Relaxed structures from a DFT study of N on As's site next to a vacancy of Ga in GaAs (F-43m)

They can include metastable forms and reference structures, such as a clean host or a free molecule. Learned potentials proposed many of the starting structures, and made any amorphous part.

A periodic cell (As127Ga127N, charge -1), relaxed in r2SCAN:
255
Lattice="-11.3358 11.3358 11.3358 11.3358 -11.3358 11.3358 11.3358 11.3358 -11.3358" pbc="T T T"
Ga 11.34 8.503 -8.503
Ga 8.504 11.34 -8.503
As 12.756 7.084 -7.082
As 9.919 9.919 -7.084
As 7.084 12.756 -7.082
Ga 11.334 5.669 -5.663
Ga 8.499 8.498 -5.667
Ga 5.669 11.334 -5.663
As 12.755 4.265 -4.236
As 9.917 7.085 -4.245
As 7.085 9.917 -4.245
As 4.266 12.755 -4.236
Ga 11.332 2.843 -2.828
Ga 17.011 2.837 -2.837
Ga 8.49 5.662 -2.836
Ga 14.166 5.694 -2.808
Ga 5.662 8.49 -2.836
Ga 11.333 8.507 -2.822
Ga 2.843 11.332 -2.828
Ga 8.507 11.333 -2.822
Ga 5.695 14.166 -2.808
Ga 2.837 17.01 -2.837
As 12.75 1.42 -1.415
As 4.239 4.239 -1.437
As 9.917 4.265 -1.408
As 15.588 4.259 -1.412
As 7.086 7.086 -1.415
As 12.758 7.129 -1.374
As 4.266 9.917 -1.408
As 9.925 9.925 -1.402
As 1.42 12.75 -1.415
As 7.129 12.758 -1.374
As 4.259 15.588 -1.412
Ga 11.333 -0.001 0.002
Ga 2.827 2.827 -0.012
Ga 8.478 2.835 -0.023
Ga 14.168 2.839 0.002
Ga 5.661 5.661 -0.016
Ga 11.332 5.696 0.022
Ga 2.835 8.478 -0.023
Ga 8.505 8.504 0.014
Ga -0.001 11.332 0.002
Ga 5.697 11.332 0.022
Ga 2.84 14.168 0.002
As 1.419 -1.416 1.414
As 12.75 -1.418 1.419
As 18.422 -1.414 1.42
As -1.416 1.419 1.414
As 4.25 1.417 1.412
As 9.905 1.421 1.404
As 15.587 1.42 1.416
As 1.417 4.25 1.412
As 7.083 4.255 1.411
As 12.75 4.259 1.42
As 4.255 7.082 1.411
As 1.421 9.905 1.404
As -1.418 12.75 1.419
As 4.259 12.75 1.42
As 1.42 15.587 1.416
As -1.414 18.422 1.42
As 9.931 7.124 1.452
As 7.124 9.931 1.452
Ga 17.006 -2.831 2.834
Ga 2.84 -0.005 2.832
Ga 8.499 -0.001 2.829
Ga 14.17 -0.002 2.835
Ga -0.005 2.84 2.832
Ga 5.669 2.836 2.83
Ga 11.328 2.838 2.83
Ga 17.003 2.839 2.834
Ga 2.836 5.669 2.83
Ga 8.504 5.683 2.83
Ga 14.155 5.686 2.846
Ga -0.001 8.499 2.829
Ga 5.684 8.504 2.83
Ga 2.838 11.328 2.83
Ga -0.001 14.17 2.835
Ga 5.687 14.155 2.846
Ga -2.831 17.006 2.834
Ga 2.839 17.003 2.834
Ga 11.283 8.604 2.925
Ga 8.605 11.283 2.925
As 4.264 -1.43 4.248
As 9.918 -1.42 4.249
As 1.418 1.418 4.249
As 7.085 1.416 4.25
As -1.43 4.264 4.248
As 9.92 4.258 4.249
As 1.416 7.084 4.25
As -1.42 9.918 4.249
As 4.258 9.919 4.25
As 15.585 -1.418 4.255
As 12.753 1.42 4.251
As 4.256 4.256 4.25
As 15.583 4.259 4.252
As 7.101 7.1 4.256
As 12.737 7.109 4.252
As 7.109 12.737 4.252
As 1.42 12.753 4.251
As -1.418 15.585 4.255
As 4.259 15.583 4.252
As 10.076 10.076 4.475
Ga 8.562 8.562 5.62
Ga 2.839 -2.836 5.671
Ga 8.503 -2.842 5.671
Ga 14.162 -2.846 5.662
Ga 0.001 0.001 5.67
Ga 5.668 -0.002 5.67
Ga 11.336 -0.001 5.669
Ga -2.835 2.839 5.671
Ga 2.837 2.837 5.669
Ga 8.505 2.838 5.663
Ga 14.177 2.835 5.675
Ga -0.002 5.668 5.67
Ga 5.68 5.68 5.665
Ga 11.336 5.685 5.672
Ga -2.842 8.503 5.671
Ga 2.838 8.505 5.663
Ga -0.001 11.336 5.669
Ga 5.685 11.335 5.672
Ga -2.846 14.162 5.662
Ga 2.835 14.177 5.675
As 12.643 9.967 7.034
As 9.967 12.644 7.034
As 4.26 -4.255 7.089
As 9.924 -4.259 7.08
As 15.581 -4.265 7.076
As 1.419 -1.417 7.09
As 7.083 -1.421 7.089
As 12.756 -1.42 7.088
As -1.417 1.419 7.09
As 4.249 1.414 7.086
As 9.918 1.417 7.086
As 1.414 4.249 7.086
As 7.086 4.25 7.081
As -4.255 4.26 7.089
As 12.755 4.253 7.084
As -1.421 7.082 7.089
As 4.25 7.086 7.081
As 9.902 7.085 7.083
As -4.259 9.924 7.08
As 1.417 9.918 7.086
As 7.086 9.902 7.083
As -1.42 12.756 7.088
As 4.253 12.755 7.084
As -4.265 15.581 7.076
Ga 14.153 -5.742 8.426
Ga -5.742 14.152 8.426
Ga 8.505 -5.673 8.498
Ga 5.658 -2.828 8.516
Ga 11.334 -2.843 8.5
Ga 2.827 0.008 8.515
Ga 8.498 0.001 8.507
Ga 0.008 2.826 8.515
Ga 5.671 2.835 8.498
Ga 11.341 2.835 8.501
Ga -2.828 5.658 8.516
Ga 2.836 5.671 8.498
Ga 8.503 5.669 8.497
Ga -5.673 8.505 8.498
Ga 0.001 8.498 8.507
Ga 5.669 8.503 8.497
Ga 11.331 8.517 8.475
Ga -2.842 11.334 8.5
Ga 2.835 11.341 8.501
Ga 8.517 11.331 8.474
As 9.926 -7.108 9.89
As 7.084 -4.251 9.921
As 12.761 -4.29 9.877
As 4.241 -1.407 9.938
As 9.917 -1.421 9.921
As 1.421 1.421 9.94
As 7.079 1.417 9.925
As -1.407 4.241 9.938
As 9.922 4.25 9.916
As 4.259 4.259 9.908
As -4.251 7.083 9.921
As 1.418 7.079 9.925
As 7.087 7.087 9.916
As 12.753 7.089 9.913
As -7.108 9.926 9.89
As -1.421 9.916 9.921
As 4.25 9.921 9.916
As 9.909 9.909 9.922
As -4.29 12.761 9.877
As 7.09 12.752 9.913
Ga 8.506 -8.5 11.325
Ga 11.338 -5.681 11.315
Ga 5.658 -5.65 11.346
Ga 8.49 -2.829 11.344
Ga 8.505 2.835 11.333
Ga 2.855 2.855 11.345
Ga -5.65 5.658 11.346
Ga 5.673 5.673 11.33
Ga 11.335 5.671 11.332
Ga -8.5 8.506 11.325
Ga -2.829 8.49 11.344
Ga 2.835 8.505 11.333
Ga 8.501 8.501 11.338
Ga -5.681 11.337 11.315
Ga 5.671 11.335 11.331
Ga 11.333 11.333 11.321
Ga 2.808 -2.754 11.418
Ga 0.001 0.001 11.374
Ga 5.646 0.02 11.358
Ga -2.754 2.808 11.418
Ga 0.02 5.646 11.358
As 7.082 -7.078 12.75
As 9.916 -4.256 12.742
As 7.098 4.259 12.745
As -7.077 7.081 12.75
As 4.259 7.097 12.745
As -4.256 9.916 12.742
As 4.236 -4.229 12.768
As 7.069 -1.407 12.761
As 4.23 1.426 12.776
As -4.228 4.236 12.768
As 1.426 4.229 12.776
As -1.407 7.069 12.76
As 1.413 -1.31 12.874
As -1.31 1.413 12.874
Ga 5.66 2.855 14.148
Ga 2.855 5.66 14.148
Ga 8.479 -5.644 14.171
Ga 5.592 -2.757 14.19
Ga 8.49 0.007 14.178
Ga -2.757 5.592 14.19
Ga -5.644 8.479 14.171
Ga 0.007 8.49 14.178
Ga 2.636 0.331 14.363
Ga 0.332 2.635 14.363
N 1.689 1.689 15.318
As 7.046 -4.21 15.58
As 4.139 -1.308 15.582
As 7.065 1.42 15.584
As -1.308 4.139 15.582
As 4.233 4.233 15.576
As -4.209 7.045 15.58
As 1.421 7.065 15.584
As 7.08 7.08 15.587
Ga 2.645 2.644 16.667
Ga 5.656 -5.65 17.004
Ga 2.779 -2.774 17.013
Ga 5.636 -0.003 17.005
Ga -2.774 2.779 17.013
Ga -0.002 5.636 17.005
Ga 5.648 5.648 16.985
Ga -5.65 5.656 17.004
As 4.143 1.427 18.309
As 1.427 4.143 18.309
As 4.23 -4.226 18.414
As -4.226 4.23 18.414
Ga 2.782 -0.005 19.769
Ga -0.005 2.782 19.769
As 1.413 1.413 21.241

A periodic cell (As127Ga127N, charge -1, net moment 2 μB), relaxed in HSE06:
255
Lattice="-11.367 11.367 11.367 11.367 -11.367 11.367 11.367 11.367 -11.367" pbc="T T T"
Ga 11.372 8.527 -8.526
Ga 8.528 11.372 -8.526
As 12.791 7.104 -7.102
As 9.946 9.946 -7.103
As 7.104 12.791 -7.102
Ga 11.366 5.684 -5.679
Ga 8.522 8.522 -5.682
Ga 5.685 11.366 -5.679
As 9.945 7.104 -4.256
As 7.104 9.944 -4.256
As 12.791 4.278 -4.247
As 4.278 12.791 -4.247
Ga 17.059 2.845 -2.846
Ga 11.364 2.851 -2.836
Ga 8.514 5.678 -2.843
Ga 14.207 5.71 -2.816
Ga 5.678 8.514 -2.843
Ga 11.366 8.529 -2.83
Ga 2.851 11.364 -2.836
Ga 8.529 11.365 -2.83
Ga 5.71 14.207 -2.816
Ga 2.845 17.059 -2.845
As 12.785 1.424 -1.419
As 4.25 4.25 -1.442
As 9.945 4.278 -1.411
As 15.633 4.27 -1.418
As 7.107 7.107 -1.416
As 12.795 7.148 -1.378
As 4.278 9.945 -1.411
As 9.953 9.952 -1.408
As 1.424 12.785 -1.419
As 7.149 12.795 -1.378
As 4.27 15.633 -1.417
Ga 11.363 -0.001 0
Ga 2.834 2.834 -0.013
Ga 8.501 2.842 -0.024
Ga 14.208 2.847 0
Ga 5.676 5.676 -0.016
Ga 11.365 5.713 0.022
Ga 2.843 8.501 -0.024
Ga 8.531 8.53 0.014
Ga 0 11.363 0
Ga 5.713 11.365 0.022
Ga 2.847 14.208 0
As 12.784 -1.421 1.423
As 18.472 -1.417 1.424
As -1.42 1.423 1.417
As 4.261 1.42 1.414
As 9.932 1.425 1.407
As 15.63 1.424 1.42
As 1.421 4.261 1.414
As 7.103 4.268 1.415
As 12.787 4.269 1.423
As 4.268 7.103 1.415
As 1.425 9.932 1.407
As -1.421 12.784 1.423
As 4.27 12.786 1.423
As 1.424 15.63 1.42
As -1.416 18.472 1.424
As 9.959 7.146 1.458
As 7.147 9.959 1.458
Ga 17.053 -2.837 2.843
Ga 2.848 -0.006 2.84
Ga 8.521 -0.002 2.834
Ga 14.209 -0.001 2.843
Ga -0.005 2.848 2.84
Ga 5.684 2.843 2.837
Ga 11.36 2.844 2.836
Ga 17.051 2.847 2.842
Ga 2.843 5.684 2.837
Ga 8.529 5.697 2.839
Ga -0.002 8.521 2.834
Ga 5.698 8.529 2.839
Ga 2.844 11.36 2.836
Ga 0 14.208 2.842
Ga -2.837 17.053 2.843
Ga 2.847 17.051 2.842
Ga 14.199 5.697 2.851
Ga 11.349 8.615 2.922
Ga 8.616 11.349 2.922
Ga 5.698 14.199 2.851
As 4.276 -1.435 4.259
As 9.945 -1.424 4.26
As 15.628 -1.421 4.267
As 1.422 1.421 4.26
As 7.103 1.419 4.26
As 12.788 1.424 4.263
As -1.435 4.276 4.259
As 4.265 4.265 4.261
As 9.947 4.267 4.261
As 15.628 4.269 4.263
As 1.419 7.103 4.26
As 7.115 7.115 4.267
As 12.779 7.119 4.266
As -1.424 9.944 4.26
As 4.267 9.947 4.261
As 1.424 12.788 4.263
As 7.119 12.779 4.266
As -1.421 15.628 4.267
As 4.269 15.628 4.263
As 10.052 10.052 4.452
Ga 8.528 -2.851 5.685
Ga 14.202 -2.853 5.677
Ga 2.848 -2.844 5.687
Ga 0.001 0.001 5.686
Ga 5.684 -0.003 5.685
Ga 11.368 -0.002 5.684
Ga -2.844 2.848 5.687
Ga 2.843 2.843 5.684
Ga 8.528 2.843 5.678
Ga 14.216 2.843 5.69
Ga -0.003 5.684 5.685
Ga 5.691 5.69 5.682
Ga 11.366 5.695 5.687
Ga -2.851 8.527 5.685
Ga 2.843 8.528 5.678
Ga 8.559 8.558 5.671
Ga -0.002 11.367 5.684
Ga 5.696 11.366 5.687
Ga -2.853 14.202 5.677
Ga 2.843 14.216 5.69
As 12.661 9.992 7.048
As 9.991 12.662 7.049
As 4.274 -4.268 7.107
As 9.952 -4.272 7.098
As 15.624 -4.277 7.096
As 1.424 -1.422 7.109
As 7.103 -1.426 7.107
As 12.792 -1.424 7.107
As -1.422 1.423 7.109
As 4.26 1.417 7.105
As 9.946 1.42 7.105
As -4.268 4.274 7.107
As 1.417 4.26 7.105
As 7.105 4.259 7.1
As 12.791 4.265 7.104
As -1.426 7.103 7.107
As 4.259 7.105 7.1
As 9.931 7.095 7.11
As 1.42 9.945 7.105
As 7.096 9.93 7.11
As -4.271 9.952 7.098
As -1.424 12.792 7.107
As 4.265 12.791 7.104
As -4.276 15.624 7.096
Ga 14.191 -5.759 8.447
Ga -5.759 14.191 8.448
Ga 8.53 -5.691 8.52
Ga 11.366 -2.851 8.523
Ga 5.676 -2.838 8.538
Ga 2.834 0.007 8.538
Ga 8.522 -0.001 8.529
Ga 0.007 2.834 8.538
Ga 5.686 2.841 8.521
Ga 11.372 2.842 8.524
Ga -2.837 5.676 8.538
Ga 2.841 5.686 8.521
Ga 8.523 5.678 8.526
Ga -5.691 8.529 8.52
Ga -0.001 8.522 8.529
Ga 5.678 8.523 8.525
Ga 11.355 8.535 8.507
Ga -2.851 11.366 8.523
Ga 2.842 11.372 8.524
Ga 8.535 11.355 8.507
As 9.956 -7.134 9.909
As 7.105 -4.265 9.946
As 12.796 -4.303 9.903
As 9.944 -1.426 9.947
As 4.272 4.272 9.932
As 9.95 4.259 9.945
As -4.264 7.105 9.946
As 7.106 7.106 9.944
As 12.786 7.109 9.94
As -1.426 9.944 9.947
As 4.259 9.95 9.945
As -7.134 9.956 9.909
As -4.303 12.796 9.903
As 7.11 12.786 9.94
As 4.255 -1.412 9.963
As 1.425 1.425 9.967
As 7.099 1.42 9.952
As -1.411 4.255 9.963
As 1.421 7.099 9.952
As 9.936 9.935 9.954
Ga 11.367 -5.7 11.342
Ga -5.7 11.367 11.342
Ga 8.53 -8.523 11.356
Ga 5.675 -5.666 11.376
Ga 2.82 -2.762 11.448
Ga 8.514 -2.838 11.374
Ga 0 0 11.403
Ga 5.664 0.018 11.387
Ga -2.762 2.82 11.448
Ga 8.53 2.841 11.364
Ga 2.865 2.865 11.372
Ga -5.665 5.675 11.376
Ga 0.018 5.664 11.387
Ga 5.689 5.688 11.362
Ga 11.368 5.686 11.364
Ga -8.523 8.529 11.355
Ga -2.838 8.514 11.374
Ga 2.841 8.53 11.364
Ga 8.523 8.523 11.372
Ga 5.686 11.368 11.364
Ga 11.364 11.364 11.356
As 7.102 -7.098 12.783
As 9.944 -4.27 12.775
As 4.249 -4.241 12.802
As 7.09 -1.412 12.795
As 4.247 1.435 12.805
As -4.241 4.249 12.802
As 1.435 4.247 12.805
As 7.12 4.272 12.779
As -7.098 7.102 12.783
As -1.412 7.09 12.795
As 4.272 7.119 12.779
As -9.944 9.947 12.784
As -4.27 9.944 12.775
As 1.427 -1.306 12.905
As -1.306 1.427 12.906
Ga 8.501 -5.659 14.209
Ga 5.607 -2.764 14.228
Ga 8.514 0.007 14.216
Ga 5.68 2.865 14.185
Ga -2.764 5.607 14.228
Ga 2.865 5.68 14.185
Ga -5.659 8.501 14.209
Ga 0.007 8.514 14.216
Ga 2.651 0.345 14.396
Ga 0.347 2.65 14.398
N 1.702 1.701 15.35
As 7.064 -4.22 15.622
As 4.15 -1.306 15.619
As 7.086 1.425 15.626
As -1.305 4.15 15.619
As 4.249 4.248 15.615
As -4.22 7.064 15.622
As 1.425 7.085 15.626
As 7.1 7.1 15.63
Ga 2.655 2.654 16.701
Ga -2.778 2.788 17.05
Ga 5.665 5.665 17.034
Ga 5.669 -5.662 17.052
Ga 2.787 -2.778 17.05
Ga 5.652 -0.002 17.051
Ga -5.661 5.669 17.051
Ga -0.002 5.651 17.051
As 4.152 1.433 18.353
As 1.434 4.151 18.353
As 4.236 -4.231 18.462
As -4.23 4.236 18.462
Ga 2.785 0.002 19.818
Ga 0.002 2.785 19.818
As 1.416 1.415 21.299

A periodic cell (As127Ga127N, charge -1), relaxed in HSE06:
255
Lattice="-11.367 11.367 11.367 11.367 -11.367 11.367 11.367 11.367 -11.367" pbc="T T T"
Ga 11.37 8.526 -8.526
Ga 8.525 11.37 -8.526
As 12.79 7.103 -7.103
As 9.945 9.945 -7.104
As 7.102 12.79 -7.103
Ga 11.364 5.685 -5.68
Ga 8.521 8.522 -5.682
Ga 5.684 11.365 -5.68
As 9.944 7.105 -4.257
As 7.104 9.944 -4.257
As 12.789 4.278 -4.249
As 4.277 12.79 -4.249
Ga 17.051 2.846 -2.847
Ga 11.361 2.852 -2.837
Ga 8.514 5.678 -2.844
Ga 14.203 5.712 -2.816
Ga 5.678 8.514 -2.844
Ga 11.363 8.531 -2.829
Ga 2.851 11.362 -2.837
Ga 8.53 11.364 -2.829
Ga 5.711 14.203 -2.816
Ga 2.845 17.052 -2.847
As 12.784 1.424 -1.421
As 18.466 1.422 -1.422
As 4.251 4.251 -1.443
As 9.945 4.279 -1.412
As 15.63 4.271 -1.418
As 7.106 7.106 -1.419
As 12.792 7.149 -1.377
As 4.278 9.945 -1.412
As 9.951 9.952 -1.406
As 1.423 12.784 -1.421
As 7.148 12.793 -1.377
As 4.271 15.63 -1.418
As 1.421 18.467 -1.422
Ga 11.362 0 0
Ga 17.045 -0.002 0
Ga 2.837 2.838 -0.009
Ga 8.501 2.844 -0.025
Ga 14.204 2.848 0
Ga 5.676 5.677 -0.017
Ga 11.359 5.716 0.024
Ga 2.843 8.501 -0.025
Ga 8.527 8.527 0.015
Ga -0.001 11.363 0
Ga 5.715 11.36 0.024
Ga 2.847 14.205 0
As 12.783 -1.422 1.421
As 18.47 -1.418 1.423
As 4.263 1.421 1.416
As 9.931 1.426 1.406
As 15.626 1.425 1.421
As 1.42 4.263 1.415
As 7.102 4.267 1.413
As 12.784 4.27 1.421
As 4.267 7.103 1.413
As 1.425 9.932 1.406
As -1.422 12.784 1.421
As 4.269 12.784 1.421
As 1.424 15.626 1.421
As -1.418 18.47 1.423
As 9.96 7.148 1.458
As 7.148 9.961 1.458
Ga 17.05 -2.839 2.842
Ga 2.848 -0.005 2.839
Ga 8.523 -0.001 2.836
Ga 14.205 -0.002 2.843
Ga -0.005 2.849 2.839
Ga 5.685 2.845 2.837
Ga 11.359 2.846 2.836
Ga 17.048 2.847 2.841
Ga 2.844 5.686 2.837
Ga 8.526 5.701 2.835
Ga 14.192 5.699 2.85
Ga -0.001 8.524 2.836
Ga 5.701 8.527 2.835
Ga 2.845 11.359 2.836
Ga -0.002 14.206 2.843
Ga 5.699 14.192 2.85
Ga 2.846 17.049 2.841
Ga -2.84 17.051 2.842
Ga 11.301 8.642 2.942
Ga 8.641 11.302 2.942
As 4.275 -1.434 4.258
As 9.945 -1.424 4.26
As 15.627 -1.421 4.266
As 1.421 1.421 4.259
As 7.104 1.42 4.259
As 12.786 1.424 4.262
As -1.435 4.276 4.258
As 4.266 4.267 4.261
As 9.946 4.27 4.259
As 15.625 4.27 4.261
As 1.419 7.104 4.259
As 7.119 7.12 4.266
As 12.765 7.123 4.253
As -1.424 9.945 4.26
As 4.269 9.946 4.259
As 1.423 12.786 4.262
As 7.123 12.765 4.253
As -1.422 15.627 4.266
As 4.269 15.626 4.261
As 10.12 10.121 4.511
Ga 8.588 8.589 5.62
Ga 14.2 -2.854 5.676
Ga 2.844 -2.842 5.685
Ga 8.525 -2.849 5.683
Ga 0 0 5.685
Ga 5.683 -0.002 5.683
Ga 11.367 -0.002 5.684
Ga -2.842 2.845 5.685
Ga 2.844 2.844 5.682
Ga 8.529 2.845 5.676
Ga 14.217 2.841 5.689
Ga -0.002 5.684 5.683
Ga 5.695 5.695 5.676
Ga 11.369 5.695 5.686
Ga -2.85 8.525 5.683
Ga 2.844 8.529 5.676
Ga -0.003 11.367 5.684
Ga 5.695 11.37 5.686
Ga -2.854 14.201 5.676
Ga 2.84 14.217 5.689
As 4.268 -4.264 7.107
As 9.95 -4.27 7.097
As 15.625 -4.275 7.094
As 1.421 -1.421 7.108
As 7.101 -1.425 7.106
As 12.791 -1.424 7.106
As -1.422 1.422 7.108
As 4.259 1.417 7.104
As 9.944 1.42 7.104
As -4.265 4.268 7.107
As 1.417 4.26 7.104
As 7.103 4.259 7.097
As 12.79 4.262 7.102
As -1.426 7.101 7.106
As 4.258 7.104 7.097
As 9.919 7.098 7.091
As 1.42 9.945 7.104
As 7.097 9.919 7.091
As 12.756 9.911 7.126
As -4.27 9.951 7.097
As -1.424 12.792 7.106
As 4.261 12.79 7.102
As 9.91 12.757 7.126
As -4.275 15.625 7.094
Ga 14.194 -5.755 8.447
Ga -5.756 14.194 8.447
Ga 8.526 -5.685 8.518
Ga 11.366 -2.85 8.521
Ga 5.672 -2.835 8.538
Ga 2.833 0.008 8.537
Ga 8.52 0 8.528
Ga 0.007 2.834 8.537
Ga 5.685 2.842 8.519
Ga 11.371 2.84 8.523
Ga -2.836 5.673 8.538
Ga 2.841 5.686 8.519
Ga 8.522 5.68 8.518
Ga -5.686 8.527 8.518
Ga -0.001 8.521 8.528
Ga 5.679 8.523 8.518
Ga 11.329 8.503 8.521
Ga 8.502 11.329 8.521
Ga -2.851 11.367 8.521
Ga 2.84 11.372 8.523
As 9.951 -7.121 9.92
As 7.102 -4.263 9.945
As 12.796 -4.301 9.902
As 9.944 -1.425 9.946
As 4.27 4.271 9.931
As 9.948 4.26 9.941
As -4.263 7.102 9.945
As 7.104 7.105 9.94
As -1.426 9.944 9.946
As 4.259 9.948 9.941
As -7.121 9.952 9.92
As -4.302 12.797 9.902
As 4.251 -1.412 9.964
As 1.424 1.424 9.965
As 7.097 1.42 9.95
As -1.412 4.252 9.964
As 1.42 7.098 9.95
As 9.933 9.934 9.956
Ga 11.369 -5.691 11.349
Ga -5.691 11.369 11.349
Ga 8.527 -8.524 11.357
Ga 5.672 -5.665 11.375
Ga 8.513 -2.837 11.372
Ga 0 0.001 11.404
Ga 5.661 0.018 11.386
Ga 8.528 2.841 11.362
Ga 2.863 2.864 11.371
Ga -5.666 5.672 11.375
Ga 0.018 5.661 11.386
Ga 5.687 5.688 11.36
Ga 11.365 5.678 11.367
Ga -8.524 8.528 11.357
Ga -2.837 8.514 11.372
Ga 2.84 8.529 11.362
Ga 8.518 8.519 11.373
Ga 11.364 11.365 11.357
Ga 2.813 -2.76 11.45
Ga -2.761 2.814 11.45
As 9.946 -9.944 12.784
As 7.1 -7.097 12.782
As 9.943 -4.266 12.777
As 4.246 -4.241 12.8
As 7.089 -1.411 12.792
As 4.243 1.432 12.805
As -4.242 4.247 12.8
As 1.432 4.243 12.805
As 7.118 4.271 12.777
As -7.098 7.101 12.782
As -1.412 7.09 12.792
As 4.27 7.118 12.777
As -9.945 9.946 12.784
As -4.266 9.943 12.777
As 1.415 -1.313 12.91
As -1.314 1.416 12.91
Ga 8.502 -5.66 14.208
Ga 5.608 -2.766 14.223
Ga 8.513 0.006 14.214
Ga 5.677 2.863 14.183
Ga -2.767 5.609 14.223
Ga 2.862 5.678 14.183
Ga -5.66 8.502 14.208
Ga 0.006 8.514 14.214
Ga 2.64 0.34 14.391
Ga 0.339 2.64 14.391
N 1.698 1.699 15.35
As 7.064 -4.222 15.62
As 4.153 -1.306 15.612
As 7.084 1.424 15.624
As -1.306 4.153 15.612
As 4.248 4.248 15.613
As -4.223 7.065 15.62
As 1.423 7.085 15.624
As 7.099 7.099 15.629
Ga 2.654 2.655 16.694
Ga 5.677 -5.672 17.048
Ga 2.815 -2.812 17.023
Ga 5.653 -0.005 17.048
Ga -2.813 2.815 17.023
Ga -5.672 5.677 17.048
Ga -0.006 5.654 17.048
Ga 5.664 5.664 17.033
As 4.157 1.439 18.349
As 1.438 4.158 18.349
As 4.248 -4.244 18.463
As -4.245 4.248 18.463
Ga 2.818 0.02 19.842
Ga 0.02 2.819 19.842
As 1.418 1.419 21.304
